compound & symmetry & system & method & remark & result \\
\hline
conversion of adsorbed Al(CH3)2Cl and adsorbed RhCl(PF3)2 into adsorbed Al(CH3)2Cl2 and adsorbed Rh(PF3)2 on Al/Rh-terminated RhAl(110) & - & - & rev-vdW-DF2 & this method puts whole depositions too far uphill & reaction energy with each species adsorbed separately -0.42 eV \\
perovskite-phase SrTiO3 with Sc occupying 1 of the Ti sites and F occupying 1 of the O sites in 8 formula units & - & single-domain Cm phase, lowest-energy configuration sampled, clamped at its stress-free lattice, 0 K, pseudocubic axes ordered a ≤ b ≤ c & DFT-PBEsol & the same calculation in r2SCAN+rVV10 missed its lab check; a very soft mode makes the permittivity uncertain along one axis; the cell is polar, so this may be a frozen ferroelectric's response; omits the quantum motion that keeps real SrTiO3 non-polar & lowest principal static dielectric constant 71.2; principal static dielectric constant ε2 (ε1 ≤ ε2 ≤ ε3) 188; static relative permittivity εr (maximum principal value) 530 \\
SiCl3OH adsorbed on Mo/Si-terminated tetragonal MoSi2(110) & - & - & rev-vdW-DF2 & this method missed its lab check & adsorption energy, with more negative values meaning stronger binding -1.74 eV; reaction energy of formation from gaseous H2O, SiH4, HCl and H2 -5.02 eV \\
Hf0.5Zr0.5O2:Ca (Pca2₁, 3.12% cation-site substitution, 1.56% of O sites vacant for charge balance) & - & on a (001) polar-phase template at +3% epitaxial strain, in its own energetically favored orientation, one Zr16Hf15CaO63 quasirandom configuration & DFT (r2SCAN) & not checked against measurements & shortest pseudocubic lattice parameter 4.978 Å; length of the middle pseudocubic axis 5.207 Å; longest cell edge in the pseudocubic setting 5.427 Å \\
Ga-site Sn near the a-SiO2/a-InGaZnO4 interface & - & z = 0.2 Å into amorphous InGaZnO4, with z = 0 at interface 1 & hybrid DFT (HSE06) & one site in one model; shallow levels aren't counted & equilibrium charge state over the entire bandgap of amorphous InGaZnO4 1 e \\
4H-SiC & P63mc, no. 186 & N–F complex (N_{C}–F_{C}), 4H polytype, charge +1, spin 1/2, on the hexagonal site of C and the quasi-cubic site of C, about C1 symmetry, nucleus: Si with 3 C at 1.86 to 1.90 Å, with the most spin & hybrid DFT (HSE06) & this charge is never the stable one; the isotropic part lacks core polarization & smallest-magnitude principal value of the ²⁹Si hyperfine tensor -354 MHz; ²⁹Si hyperfine parameter A2 (principal values ordered by magnitude) -357 MHz; ²⁹Si HF tensor principal value Aii (largest in magnitude) -515 MHz \\
the reaction SiF2I* → SiF2* + I* on Si-terminated C49-TiSi2(021) (axes a < c < b) & - & - & r2SCAN+rVV10//rev-vdW-DF2 & not checked against measurements; a pose with a barely broken bond is lower & reaction energy with each species adsorbed separately -0.82 eV \\
GaN & P63mc, no. 186 & Ga vacancy at the threading screw (c-type) dislocation, pure screw, b = [0001] along its own line, minimum-energy core found, single defect in a cell 10.4 Å long along the line & dielectric-dependent r2SCAN hybrid on r2SCAN geometries & the same calculation in r2SCAN missed its lab check in Si & segregation energy from the bulk (charge state -1) to the dislocation core (charge state +1), Fermi level at mid-gap, sign chosen so that positive means attraction 6.44 eV \\
aqueous-phase [Sn(HO2)(OH)3(H2O)2] & - & octahedral, singlet, ligand bound by 1 O, protonated at O; ligand, in any protonation state: peroxide & ωB97M-V/SMD//B3LYP-D4 with no outer waters & - & Sn–O(ligand) Wiberg bond index 0.51; lowest Sn–OH Wiberg bond index 0.61; max. WBI(Sn–OH) 0.62; lowest Sn–OH2 Wiberg bond index 0.26; WBI_max(Sn–OH₂) 0.28 \\
Al2O3 on 4H-SiC(0001) & - & mean line of the regular Al atoms inside the amorphous Al2O3 in a stack & PBEsol on HSE06 geometries & one small model of the interface; the frozen core made Al's shifts 12% off in test molecules & site-to-site standard deviation of the initial-state Al 2p binding energy shift 0.41 eV \\
TiO2 in the α-PbO2 structure with 4 Ti replaced by Te in a cell of 8 formula units & - & single stress-free SQS cell, P1 & r2SCAN+rVV10 & not checked against measurements; functionals give different forms of the α-PbO2-type cell; the α-PbO2-type cell's phonons weren't tested & smallest lattice constant 5.103 Å; intermediate lattice parameter 5.235 Å; longest lattice parameter 5.800 Å; V/Z 38.40 Å3; maximum displacement from an ideal lattice site 0.70 Å \\
reaction CH3CN* + O* → CH2CN* + OH* on the Co(0001) surface & - & - & rev-vdW-DF2 & - & r(C···H) of the scissile bond in the transition structure 1.53 Å; TS H···O distance (bond formation) 1.15 Å; magnitude of the TS imaginary frequency with the slab atoms held fixed 1070 1/cm; q_Bader(ads) at the TS -1.45 e; ZPE correction to Ea,fwd -0.16 eV \\
PdSi & Pnma, no. 62 & off-stoichiometric, +0.2 at.% Si & RPBE + dilute-defect thermodynamics & the same calculation in r2SCAN missed its lab check on diffusion in compounds & Q_eff for Pd vacancy-mediated diffusion, ∥ b, 300 °C (E_f + Em) 1.50 eV; Q_eff for Si vacancy-mediated diffusion, ∥ b, 300 °C (E_f + Em) 2.21 eV; Ea = E_f + Em for diffusion along [010] mediated by Pd antisite-vacancy pairs at 300 °C, effective value 4.94 eV; apparent activation energy for b-axis diffusion at 300 °C, Pd interstitial mechanism, formation plus migration 3.75 eV; apparent activation energy for b-axis diffusion at 300 °C, Si interstitial mechanism, formation plus migration 2.30 eV \\
quartz (SiO2) & P3221, no. 154 & Na–Ge complex (Na_{i}–Ge_{Si}), charge +1, atom: Na with 6 O at 2.18 to 2.50 Å and 2 Si at 2.79 to 2.82 Å, part of the defect & PBEsol ΔSCF on r2SCAN geometries & such values missed their lab check, which had only other elements & Na 1s core-level shift with respect to the sodium interstitial in the +1 charge state -0.10 eV \\
V_N near the Si3N4/GaN interface on the polar faces of GaN & - & 1.4 Å into the amorphous Si3N4 from interface 2, the N face, (000-1), of GaN against Si3N4, total charge +1, reaction: the N vacancy + H2 → 2 H on its cations & DFT (r2SCAN) & one path at one site in one model; the bonds that change differ from those named; not checked against measurements & ETS − EFS 1.14 eV \\
gaseous Cu(MeCp)2 & - & - & PBE0-D3(BJ) & - & shortest center-to-ligand Cu-C distance 2.030 Å; max. Cu-C bond length (central atom to ligand) 3.033 Å; intrinsic atomic orbital (IAO) charge of the central Cu atom 1.05 e; q(Cu) of the central atom from Bader analysis 0.67 e \\